{"compound": "dried amorphous SiO2, with strained, exposed Si and 1.4 free OH per nm²", "system": "N atom (bonded to 2 C and Si, and to Si of the surface) of intact adsorbed SiH2(NEt2)2, coverage 0.69 per nm²", "method": "r2SCAN ΔSCF on r2SCAN+rVV10 geometries", "remark": "not checked against measurements; one small patch, and a learned potential made the glass; the surface is metastable, as it has a lower form; at best metastable, as a reacted form is lower", "N 1s XPS binding-energy shift relative to N bonded to 2 C and Si in gaseous bis(diethylamino)silane (BDEAS) [eV]": 2.31, "initial-state part of the N 1s shift (relative to N bonded to 2 C and Si in gaseous SiH2(NEt2)2) [eV]": 3.32, "final-state (screening) part of the N 1s shift (relative to N bonded to 2 C and Si in gaseous SiH2(NEt2)2) [eV]": -1.01}
{"compound": "hydroxyl-covered monoclinic HfO₂(1̄11) with OH densities of 2.3 nm⁻² (terminal) and 2.3 nm⁻² (bridging)", "system": "N atom (in C12H30N4W; bonded to C and W, and to Hf of the surface) of reacted W(NtBu)2(NMe2)2 (turned into C12H31N4OW (with OH from the slab, on Hf and O)), coverage 0.57 per nm²", "method": "r2SCAN ΔSCF on r2SCAN+rVV10 geometries", "remark": "not checked against measurements; other products may be lower", "core-level N 1s binding-energy shift (relative to N bonded to C and W in gaseous W(NtBu)2(NMe2)2) [eV]": -0.31, "initial-state part of the N 1s shift (relative to N bonded to C and W in gaseous W(NtBu)2(NMe2)2) [eV]": 0.80, "final-state (screening) part of the N 1s shift (relative to N bonded to C and W in gaseous W(NtBu)2(NMe2)2) [eV]": -1.11}
{"compound": "bare Cu(111)", "system": "N atom (bonded to 2 C and Zr, and to Cu of the surface; one of 3 alike) of intact adsorbed ZrCp(NMe2)3, coverage 0.67 per nm²", "method": "PBEsol ΔSCF on r2SCAN+rVV10 geometries", "remark": "not checked against measurements", "core-level N 1s binding-energy shift (relative to N bonded to 2 C and Zr in gaseous ZrCp(NMe2)3, a mean over 3 such atoms, after adding the adsorbate-free surface's work function) [eV]": 0.51}
{"compound": "bare (0001)-oriented ruthenium surface", "system": "N atom (in C8H24N4Ta; bonded to 2 C and Ta) of the adsorbed product of the step Ta(NMe2)5 → Ta(NMe2)4* + NMe2*, coverage 0.99 per nm²", "method": "RPBE ΔSCF on r2SCAN+rVV10 geometries", "remark": "not checked against measurements; the product may have lower forms; the hole is probably overscreened in this small cell; a charge-transfer final state, so the main line may lie higher", "core-level N 1s binding-energy shift (relative to N bonded to 2 C and Ta in gaseous Ta(NMe2)5, a mean over 5 such atoms, after adding the adsorbate-free surface's work function) [eV]": 0.24}
{"compound": "wurtzite GaN", "space_group": "No. 186", "system": "zinc substituting for gallium adjacent to fluorine at an interstitial site (Zn_Ga–Fᵢ), charge 0, atom: N with 1 F at 1.53 Å and 3 Ga at 1.94 to 2.00 Å, 1.5 Å from the defect", "method": "r2SCAN ΔSCF", "remark": "such values missed their lab check; less sure, as charge may have moved towards the hole", "N 1s core-level shift relative to the perfect crystal [eV]": 1.84, "final-state term of the N 1s CLS (referenced to the defect-free bulk) [eV]": -0.16}